{"compound": "GaN channel with an a-Ti0.8Pr0.2O1.9 dielectric", "method": "dielectric-dependent PBE0", "remark": "a learned potential made the glass; 4f levels left out", "computed E_g (insulator) [eV]": 4.691}
{"compound": "SiGe3 channel with an a-Hf0.7Ta0.3O2.15 dielectric", "method": "dielectric-dependent PBE0", "remark": "a learned potential made the glass; this method failed its lab check", "computed E_g (insulator) [eV]": 5.757}
{"compound": "GaAs channel with an a-Si0.7B0.3O1.35N0.34 dielectric", "method": "dielectric-dependent PBE0", "remark": "a learned potential made the glass; this method failed its lab check", "computed E_g (insulator) [eV]": 7.843}
{"compound": "InP channel with an a-Sc0.9Hf0.1O1.55 dielectric", "method": "dielectric-dependent PBE0", "remark": "a learned potential made the glass; this method failed its lab check", "computed E_g (insulator) [eV]": 5.847}
{"compound": "1L WS2 channel with an a-Si0.9Zr0.1O2 dielectric", "method": "dielectric-dependent PBE0", "remark": "a learned potential made the glass; this method failed its lab check", "computed E_g (insulator) [eV]": 9.390}
{"compound": "amorphous Ge0.6Mg0.4O1.37N0.15 on SiGe3", "method": "dielectric-dependent PBE0", "remark": "a learned potential made the glass; this method failed its lab check", "computed E_g (insulator) [eV]": 5.500}
{"compound": "4H-SiC channel with an a-Ga0.8Si0.2O0.97N0.42 dielectric", "method": "dielectric-dependent PBE0", "remark": "a learned potential made the glass", "computed E_g (insulator) [eV]": 4.004}
{"compound": "Ge channel with an a-Al0.6Ca0.4O1.3 dielectric", "method": "dielectric-dependent PBE0", "remark": "a learned potential made the glass; this method failed its lab check", "computed E_g (insulator) [eV]": 6.517}
{"compound": "4H-SiC channel with an a-Ca0.6Si0.4O1.2N0.13 dielectric", "method": "dielectric-dependent PBE0", "remark": "a learned potential made the glass", "computed E_g (insulator) [eV]": 6.010}
{"compound": "InGaAs2 channel with an a-Ti0.9Nd0.1O1.95 dielectric", "method": "dielectric-dependent PBE0", "remark": "a learned potential made the glass; this method failed its lab check; 4f levels left out", "computed E_g (insulator) [eV]": 4.538}
{"compound": "SiGe3 channel with an a-Si0.6Pr0.4O1.8 dielectric", "method": "dielectric-dependent PBE0", "remark": "a learned potential made the glass; this method failed its lab check; 4f levels left out", "computed E_g (insulator) [eV]": 7.192}
{"compound": "amorphous Hf0.8Zr0.2O1.22N0.52 on GaN", "method": "dielectric-dependent PBE0", "remark": "a learned potential made the glass", "computed E_g (insulator) [eV]": 4.320}
{"compound": "GaN channel with an a-Ta0.9Ca0.1O2.35 dielectric", "method": "dielectric-dependent PBE0", "remark": "a learned potential made the glass", "computed E_g (insulator) [eV]": 5.727}
{"compound": "GaN channel with an a-Sn0.7Si0.3O2 dielectric", "method": "dielectric-dependent PBE0", "remark": "a learned potential made the glass", "computed E_g (insulator) [eV]": 4.400}
{"compound": "Si channel with an a-Ti0.9Zr0.1O2 dielectric", "method": "dielectric-dependent PBE0", "remark": "a learned potential made the glass; this method failed its lab check", "computed E_g (insulator) [eV]": 4.836}
{"compound": "Si3Ge channel with an a-MgO0.61N0.26 dielectric", "method": "dielectric-dependent PBE0", "remark": "a learned potential made the glass; this method failed its lab check", "computed E_g (insulator) [eV]": 3.254}